Calculations on AuAlN2 (gold aluminum nitride) in R3m with GGA-PBE (remark: without LO-TO splitting) yield a highest Γ-point phonon frequency of 669 1/cm.
Calculations on ScGe2SbTe5 in P3m1 with DFT-LDA yield a calculated direct gap Eg,dir of 0.294 eV.
Calculations on cubic cadmium monosulfide in F-43m (under biaxial strain of -1% in the (110) plane) with GGA-PBEsol (remark: doubtful) yield an εs of 10. Experimentally, unstrained CdS (P63mc) has a static permittivity of 9.02 (single crystal, 300 K, component for shear acoustic mode).
Calculations on intermetallic Co3Ni4Cu3 in P3m1 (under biaxial strain of +2% in the (0001) plane) with r2SCAN meta-GGA (remark: doubtful) yield a magnetization M of 0.8 μB/atom.
With r2SCAN meta-GGA, we obtain for AlIn3P4 (aluminum indium phosphide) in Cm a V/N of 24 Å3/atom.
Calculations on L12 CuNi3 (at 4 GPa) with EAM (force field) (remark: without LO-TO splitting) yield a highest Γ-point phonon frequency of 323 1/cm.
With r2SCAN meta-GGA, we obtain for TiNbMoSi6 (titanium niobium molybdenum silicide) in P2 (+2.25% biaxial strain parallel to (001), zero out-of-plane strain) (remark: doubtful) a strain energy of 20.04 meV per atom.
Calculations on PbGeC2 in P-4m2 (uniaxially strained by +2% along [110]) with GGA-PBE (remark: without LO-TO splitting) yield a highest Γ-point phonon frequency of 604 1/cm.
Calculations on Ag3SnP7 (silver tin phosphide) in P21/m (under biaxial strain of +1% in the (001) plane) with r2SCAN meta-GGA yield a longest center-to-vertex distance in the Sn coordination polyhedron of 2.871 Å and a relative change in the (001) interplanar spacing of -0.432 %.
With MACE-MPA-0 (machine-learned potential), we obtain for rock-salt TiN in Fm-3m a longitudinal wave speed cL in a polycrystal of 9.246 km/s, a transverse sound velocity vt of the polycrystalline aggregate of 5.514 km/s and a Debye temperature from elastic constants of 857.2 K. Experimentally, it has a longitudinal speed of sound of 9.4 km/s (Brillouin scattering), a transverse speed of sound of 5.72 km/s (Brillouin scattering) and a Debye temperature of 636 K (rock-salt (B1)).
Calculations on NaGaTe2 (sodium gallium telluride) in I-42d (in the AgGaTe2 lattice) with GGA-PBEsol yield a direction-averaged hole mass mh (harmonic mean) of 0.426 mₑ.
Calculations on Ga2PAs in P3m1 (under biaxial strain of -3% in the (10-10) plane) with GGA-PBEsol yield a lowest zone-centre optic mode frequency (negative when imaginary) of 53.34 1/cm.
With PET-OMat-S (machine-learned potential), we obtain for Sb4S3Te3 in R3m (remark: doubtful: it includes the strain energy of another functional's geometry) a ΔEf of -0.1 eV per atom.
With SevenNet-0 (machine-learned potential), we obtain for Fe3Ni2 in C2/m (remark: without LO-TO splitting) a highest Γ-point phonon frequency of 271 1/cm.
Calculations on LiY2Si2 (lithium yttrium silicide) in P4/mbm with rSCAN yield a V/N of 21 Å3/atom.
With DFT-LDA, we obtain for intermetallic Hf2Ti7 in Amm2 (uniaxially strained by +3% along [100]) a longest center-to-vertex distance in the Hf coordination polyhedron of 3.071 Å and an average lateral strain of -0.629 %.